Simulation summary

## MgGa2Ge2 (space group P-3m1, #164)
r²SCAN results
elastic stiffness C11: 96.1 GPa
elastic stiffness C12: 65.0 GPa
elastic stiffness C13: 35.0 GPa
elastic stiffness C33: 80.3 GPa
elastic stiffness C44: 13.4 GPa
elastic stiffness C14: -6.9 GPa

## FeCuSb6 (space group C2/m, #12)
r²SCAN results
net magnetization: 0.1 μB/atom

## Sr2V2O7 (space group Cmc21, #36)
r²SCAN results
DOS effective mass md* of the conduction band: 7.0 m₀
effective density of states in the conduction band at 300 K: 4.6e+20 cm^-3
energy separation to the next conduction band: 0.00 eV
hole effective mass: 2.8 m₀
DOS effective mass m*_DOS (holes): 8.1 m₀
Nv at 300 K: 5.8e+20 cm^-3

## C16H18FNO2 (space group C2, #5)
HSE06 results
calculated bandgap: 5.1 eV